DFT results

| formula | symmetry | system | method | remark | result |
|---|---|---|---|---|---|
| Au2CuInSn | P3m1 | -4.5% biaxial strain parallel to (11-20) | CHGNet 0.3.0 (machine-learned potential) | - | E_strained − E_unstrained -11.16 meV/atom; mean in-plane stress (negative in compression) -1.385 GPa |
| Cd3HgZn2S6 | Cm | uniaxial strain ∥ [100]: -1.2% | PET-OMat-S (machine-learned potential) | - | E_strained − E_unstrained 0.647 meV/atom; uniaxial stress (tension positive) -0.711 GPa |
| monoclinic TiO | C2/m | -2% biaxial strain in the (001) plane | DFT (PBE) | - | E_strained − E_unstrained 11.63 meV/atom; mean in-plane stress (negative in compression) -8.861 GPa |
| Fe14CoNi | Cmmm | +2% biaxial strain in the (001) plane | DFT (PBEsol) | doubtful | E_strained − E_unstrained 8.937 meV/atom |
| alpha-gallium sesquioxide | - | -1% biaxial strain parallel to (0001) | PET-OMAD-S (machine-learned potential) | - | E_strained − E_unstrained 2.720 meV/atom; mean in-plane stress (negative in compression) -4.512 GPa |
| ordered W0.5Mo0.5Se2 | Pmma | (001) in-plane biaxial strain of +1%, no out-of-plane cell relaxation | GFN1-xTB (tight binding) | - | E_strained − E_unstrained 1.479 meV/atom; mean in-plane stress (negative in compression) 1.184 GPa |
| Sr2TiCoO6 | P4/mmm | +4.5% uniaxial strain along [001] | DFT (PBEsol) | doubtful | E_strained − E_unstrained 13.22 meV/atom |
| GaAl2As3 | P3m1 | +2% biaxial strain in the (11-20) plane, other dimensions held | GFN1-xTB (tight binding) | - | E_strained − E_unstrained 7.852 meV/atom; mean in-plane stress (negative in compression) 2.651 GPa |
| beta-gallium monosulfide | - | +1.5% biaxial strain parallel to (0001) | PBE+D3(BJ) | - | E_strained − E_unstrained 3.922 meV/atom; mean in-plane stress (negative in compression) 1.895 GPa |
| hexagonal boron nitride | - | uniaxial strain ∥ [1-100]: +3% | optB88-vdW | - | E_strained − E_unstrained 19.98 meV/atom; uniaxial stress (tension positive) 23.75 GPa |
| Sc2AlGaO6 | R3 | +3.6% biaxial strain in the (0001) plane, other dimensions held | PET-OMAD-S (machine-learned potential) | - | E_strained − E_unstrained 39.02 meV/atom; mean in-plane stress (negative in compression) 15.74 GPa |
| MnFe2Ga | I4/mmm | (001) in-plane biaxial strain of +2.25%, no out-of-plane cell relaxation | DFT (PBEsol) | doubtful | E_strained − E_unstrained 16.97 meV/atom |
| bismuth(III) oxyiodide | - | 2D slab, uniaxially strained by +3% along a shortest lattice vector, transverse dimensions unchanged | PET-OMat-S+D3(BJ) (machine-learned potential) | - | E_strained − E_unstrained 5.928 meV/atom; 2D uniaxial stress σ (positive in tension) 2.351 N/m |
| octalithium plumbate | R-3 | shear strain of +2.25% between the [1-100] and [0001] directions | PET-MAD-S 1.6 (machine-learned potential) | - | E_strained − E_unstrained 0.825 meV/atom; shear stress 1.310 GPa |
| rutile-type vanadium difluoride | - | -0.5% biaxial strain parallel to (001) | MACE-MPA-0 (machine-learned potential) | - | E_strained − E_unstrained 0.216 meV/atom; mean in-plane stress (negative in compression) -0.542 GPa |
| TiNbAlC | P-3m1 | uniaxial strain ∥ [1-100]: +1.2% | DFT (LDA) | - | E_strained − E_unstrained 1.749 meV/atom; uniaxial stress (tension positive) 3.532 GPa |